First-principles data

## Mg2CdSe3 [P-3m1], (10-13) surface
r2SCAN results
specific surface energy: 0.46 J m-2